We ran G0W0 from r2SCAN, before the exciton on HgCdBr4 (R-3m, No. 166) and found that its calculated E_g (G0W0, no excitonic correction) is 3.54 eV.

When Tl2Ta3NbO11 (C2221, No. 20) is calculated with G0W0 from r2SCAN, before the exciton, the calculated E_g (G0W0, no excitonic correction) is 3.07 eV.

When Lu3YO6 (Ia-3) is calculated with G0W0 from r2SCAN, before the exciton, the calculated E_g (G0W0, no excitonic correction) is 6.05 eV.

When c-BAs is calculated with G0W0 from r2SCAN, before the exciton, the calculated E_g (G0W0, no excitonic correction) is 2.07 eV.

We ran G0W0 from r2SCAN, before the exciton on AlVO4 (Cmcm, No. 63) and found that its calculated E_g (G0W0, no excitonic correction) is 5.55 eV.

When HgSi2O5 (P-1, No. 2) is calculated with G0W0 from r2SCAN, before the exciton, the calculated E_g (G0W0, no excitonic correction) is 6.82 eV.

When (Se4)(SO3F)2 (C2/m, No. 12) is calculated with G0W0 from r2SCAN, before the exciton, the calculated E_g (G0W0, no excitonic correction) is 2.59 eV.

When BaBe(CN2)2 (Pnma, No. 62) is calculated with G0W0 from r2SCAN, before the exciton, the calculated E_g (G0W0, no excitonic correction) is 6.27 eV.

We ran G0W0 from r2SCAN, before the exciton on Ca2Ta2O7 (Fd-3m, No. 227) and found that its calculated E_g (G0W0, no excitonic correction) is 4.62 eV.

We ran G0W0 from r2SCAN, before the exciton on BPH4 (Amm2, No. 38) and found that its calculated E_g (G0W0, no excitonic correction) is 7.15 eV.

We ran G0W0 from r2SCAN, before the exciton on C12H9BNF5 (P1, No. 1) and found that its calculated E_g (G0W0, no excitonic correction) is 4.24 eV.

When Ga2AlP3 (P3m1, No. 156) is calculated with G0W0 from r2SCAN, before the exciton, the calculated E_g (G0W0, no excitonic correction) is 2.49 eV.